Experiment gives unstrained AlP (F-43m) a smallest direct gap of 3.62 eV. When cubic aluminum phosphide (-1.5% biaxial strain in the (001) plane) is calculated with HSE06@PBE, the calculated minimum vertical band gap is 4.237 eV.
We ran LAK on rhombohedral sodium yttrium oxide (space group R-3m) and found that its calculated minimum vertical band gap is 5.233 eV.
When unstrained GeO2 (rutile, P42/mnm) is measured, the band gap is 4.6 eV. We ran HSE03 on rutile GeO2 (space group P42/mnm) (-1.5% biaxial strain in the (001) plane) and found that its calculated minimum vertical band gap is 3.494 eV.
As measured, unstrained BaS (NaCl structure, Fm-3m) has a smallest direct gap of 3.94 eV (2 K, at X). We ran GW (G0W0@PBE) on rock salt barium sulfide (space group Fm-3m) (+1% biaxial strain in the (001) plane) and found that its calculated minimum vertical band gap is 3.717 eV.
When tetragonal Sr2ZnN2 (space group I4/mmm) (at 5 GPa) is calculated with LDA, the calculated minimum vertical band gap is 0.812 eV.
When antifluorite sodium selenide (+1% biaxial strain in the (001) plane) is calculated with PBEsol, the calculated minimum vertical band gap is 1.929 eV.
In experiments on BaSe (NaCl structure, Fm-3m) at ambient pressure, the smallest direct gap is 3.66 eV (2 K, at X). When B1 barium selenide (at 4 GPa) is calculated with PBEsol, the calculated minimum vertical band gap is 1.782 eV.
When rhombohedral silver bifluoride (space group R-3m) (on the lattice of NaHF2) is calculated with HSE06@PBE, the calculated minimum vertical band gap is 3.284 eV.
As measured, Mg2Si (Fm-3m) has a smallest direct gap of 2.17 eV. We ran HSE06@PBE on antifluorite magnesium silicide and found that its calculated minimum vertical band gap is 2.561 eV.
We ran PBE+U on tetragonal PTO (space group P4mm) (-2.4% biaxial strain in the (001) plane, other dimensions held) and found that its calculated minimum vertical band gap is 2.408 eV.
We ran HSE06 on alpha-lithium oxide and found that its calculated minimum vertical band gap is 7.133 eV.
We ran HSE06@PBE on AlBP2 (space group P-4m2) and found that its calculated minimum vertical band gap is 1.454 eV.